According to rev-vdW-DF2//r2SCAN+rVV10, the reaction O-H* + RuO4 → O-RuO3(OH)* at a full inhibitor layer of 1,2,4-triazole (bound by triazole + OH* → C2H2N3* + H2O; 3.4 per nm²), less one molecule per cell, on non-crystalline SiO2 with 4.1 surface OH groups per square nanometer (lateral cell area: 1.45 nm²) (remark: not checked against measurements; one patch of a glass that a learned potential made; the slab has a lower form) has a transition-state energy (relative to the separated reactants) of 0.94 eV, an activation barrier (from the adsorbed state) of 1.34 eV, a shift of the transition-state energy by the inhibitor (inhibited less uninhibited surface, each at its best site) of 0.23 eV and a reaction energy (from the separated reactants to the adsorbed products) of 0.85 eV.
At the optB88-vdW//r2SCAN+rVV10 level, the reaction O-H* + Mo(C6H6)2 → O-Mo(C6H6)(C6H6·H)* on Cu2O(100) with 5.6 bridging OH/nm² (model of native copper oxide) (lateral cell area: 1.43 nm²) (remark: r2SCAN+rVV10 missed its lab check on barriers; a lower path may exist; a structure isn't fully relaxed) shows a transition-state energy (relative to the separated reactants) of 0.60 eV.
According to optB88-vdW//r2SCAN+rVV10, the reaction [C6H17N2Si]* + Hf(OtBu)4 → OtBu* + [C6H17N2Si]Hf(OtBu)3* (Hf(OtBu)4 = tetrakis(tert-butoxo)hafnium) at a full inhibitor layer of bis(dimethylamino)dimethylsilane (bound by SiMe2(NMe2)2 → SiC6H17N2* + ½ H2; 1.9 per nm²), less one molecule per cell, on bare Ru(0001) (1.57 nm² cell) (remark: not checked against measurements; from a constrained structure, not a true saddle) has a transition-state energy (relative to the separated reactants) of 1.53 eV and an activation barrier (from the adsorbed state) of 3.23 eV.
According to r2SCAN+rVV10, the reaction HfCp2Me2 → Hf(C5H5)2Me* + Me* (HfCp2Me2 = bis(cyclopentadienyl)dimethylhafnium) at a full inhibitor layer of pyridine (bound by pyridine → C5H4N* + ½ H2; 4.7 per nm²), less one molecule per cell, on pristine W(110) (lateral cell area: 1.48 nm²) (remark: not checked against measurements; an unconfirmed saddle) has a transition-state energy (relative to the separated reactants) of 1.01 eV, an activation barrier (from the adsorbed state) of 2.26 eV and a shift of the transition-state energy by the inhibitor (inhibited less uninhibited surface, each at its best site) of 3.41 eV.
According to r2SCAN+rVV10, the reaction Si-Si + NH3 → Si-NH2 + H-Si of one molecule with one Si-Si bond in hydrogenated amorphous SiC with 42 atomic percent hydrogen (simulated as Si40C44H60) (for cleavage of one 2.47 Å bond chosen for its low TS energy, with attack on Si bound to 3 C and 1 Si, the leaving-group Si joined to 3 C and 1 Si at 101°, 110° and 119° to the cleaved bond) (remark: barely checked against measurements; the glass is a bond-switching model; probably about 0.2 eV too low, to judge by coupled cluster on molecules) has a transition-state energy (relative to the free gas and the empty glass) of 1.53 eV and an activation barrier (from the molecule's lowest state beside the bond) of 0.80 eV.
At the rev-vdW-DF2 on r2SCAN+rVV10 geometries level, the reaction Si-O + H2 → Si-H + H-O of one molecule with one Si-O bond in OSG (SiCOH) with two methyl groups per three Si atoms (modeled as Si27C18O45H54) (at a typical Si–O–Si linkage of 134°, breaking bond 1.64 Å, target Si bonded to 3 O and 1 C, leaving O to 2 Si) (remark: barely checked against measurements; the glass is a bond-switching model; probably about 0.2 eV too low, to judge by coupled cluster on molecules) shows a transition-state energy (relative to the free gas and the empty glass) of 2.63 eV and an activation barrier (from the molecule's lowest state beside the bond) of 2.73 eV.
At the rev-vdW-DF2 on r2SCAN+rVV10 geometries level, the reaction Si-O + H2O → Si-OH + H-O of one molecule with one Si-O bond in amorphous SiO2 with one OH group to six Si (modelled as Si36O75H6) (at one 1.62 Å bond picked as typical, with the attacked Si bonded to 4 O, and the leaving O to 2 Si at an angle of 142° to the bond) (remark: barely checked against measurements; the glass is a bond-switching model; probably about 0.2 eV too low, to judge by coupled cluster on molecules) shows a transition-state energy (relative to the free gas and the empty glass) of 1.13 eV and an activation barrier (from the molecule's lowest state beside the bond) of 1.81 eV.
At the ωB97M-V//r2SCAN+rVV10 level, the reaction O-H* + Hf(NMe2)4 → O-Hf(NMe2)3* + HNMe2 (Hf(NMe2)4 = tetrakis(dimethylamido)hafnium) at a full inhibitor layer of bis(dimethylamino)dimethylsilane (bound by SiMe2(NMe2)2 + H* → SiC4H12N* + C2H7N; 1.7 per nm²), less one molecule per cell, on non-crystalline HfO2 with 6.7 surface OH groups per square nanometer (lateral cell area: 1.19 nm²) (remark: not checked against measurements; one patch of a glass that a learned potential made; other bonds change too) shows a transition-state energy (relative to the separated reactants) of -1.65 eV, a shift of the transition-state energy by the inhibitor (inhibited less uninhibited surface, each at its best site) of 0.48 eV, a reaction energy (from the separated reactants to the adsorbed products) of -2.16 eV and a reaction energy (from the separated reactants to the separated products) of -2.04 eV.